First-principles data

Formula, Space group, Case, Method, Remark, Result
ordered CuIn0.5Ga0.5Se2, "I-42m, no. 121", "substitutional Zn on the Ga site, 1/4 substitution", PET-OMat-S (machine-learned potential), -, substitution energy E_sub 0.02 eV
BaZn5, "Cmcm, no. 63", "substitutional Au on the Zn site (site 2 of 3), 1/20 substitution", optB88-vdW, -, DOS within ~0.4 eV of EF 0.418 states/eV per atom
Ge3Si, Pmma, "C substituting for Ge (site 1 of 3), 1 in 24", r2SCAN+SOC, -, substitution energy E_sub 2.23 eV
ordered Ga0.7Al0.3 (1 1 0), "C2/m, no. 12", 11.5 Å thick layer, HSE06, doubtful: it includes the strain energy of another functional's geometry, γ_surf 0.57 J/m2
In5SnSb3Te, "P1, no. 1", "neutral Sb vacancy (site 1 of 3), 30-atom supercell, elemental reference states", PBEsol, -, ΔEf 2.05 eV
Nb2Ir6Al3Si, I4mm, -, MACE-MPA-0 (machine-learned potential), -, incompressibility 273 GPa
Hf5TaRu6 (0 0 1), "Immm, no. 71", 6.8 Å thick layer, HSE06, doubtful: it includes the strain energy of another functional's geometry, γ_surf 2.47 J/m2
WNi2, Immm, "(110) surface, 8.5 Å film", HISS, -, calculated E_gap 0.00 eV
Ir5CoAl4, -, "slab model of the (110) surface, thickness: approx. 8 Å", PBEsol, -, net magnetic moment μ 0.26 μB/atom
Pt4GaSn (1 0 1), "P4/mmm, no. 123", 13.7 Å thick layer, r2SCAN+SOC, doubtful, DOS within ~0.2 eV of EF 0.429 states/eV per atom
Sc6ZrSe8, I4/mmm, "Te substituting for Se (6-fold site), 1 in 16", optPBE-vdW, -, DOS within ~0.4 eV of EF 0.606 states/eV per atom
Ga4Al4P7As, R3m, "Si substituting for Al (site 4 of 4), 1 in 12", CAM-B3LYP, -, calculated largest energy gap near the Fermi level 2.336 eV; calculated E_LUMO − E_HOMO 0.000 eV
IrPd3Al4, R3, -, LDA, -, DOS within ~0.4 eV of EF 0.386 states/eV per atom
La3Co2Ni4, "C2/m, no. 12", "substitutional Ba on the La site (site 2 of 2), 1/9 substitution", r2SCAN+rVV10+SOC, -, DOS within ~0.4 eV of EF 0.795 states/eV per atom
CaLaInSn, F-43m, -, r2SCAN+SOC, -, DOS within ~0.4 eV of EF 0.606 states/eV per atom
UTcC2, "Pnma, no. 62", "substitutional N on the C site (next to 2 Tc and 4 U), 12.5% N-doped", r²SCAN, -, DOS within ~0.4 eV of EF 1.242 states/eV per atom
CaZnPtGe2, "I-4m2, no. 119", -, HSE06, -, DOS within ~0.2 eV of EF 0.271 states/eV per atom
HfIrCu4, F-43m, "Ta substituting for Hf, 1 in 4", HSE06, -, DOS within ~0.4 eV of EF 0.456 states/eV per atom
Ca2Ir2Al, "Immm, no. 71", -, HSE06, -, DOS within ~0.4 eV of EF 0.299 states/eV per atom
Sc3SiTe2 (0 1 0), "C2/m, no. 12", 12.0 Å thick layer, HSE06, -, work function 3.62 eV
Ta7Cr6, "R-3m, no. 166", -, MACE-MPA-0 (machine-learned potential), -, C44 51.48 GPa; Poisson's ratio (Voigt–Reuss–Hill average) 0.377; vL (polycrystal) 4.706 km/s; isotropic aggregate VS 2.089 km/s; elastic Debye temperature θD 283.0 K
ordered HfS0.5Te1.5, "C2/m, no. 12", -, rVV10, -, ΔHf -0.97 eV atom⁻¹
Pt5NiCu6 (0 0 1), "Immm, no. 71", 5.7 Å thick layer, r²SCAN, doubtful: it includes the strain energy of another functional's geometry, γ_surf 1.84 J/m2
CoPtCu2 (1 0 0), "I-4m2, no. 119", 7.4 Å thick layer, SCAN+rVV10, -, calculated E_gap 0.00 eV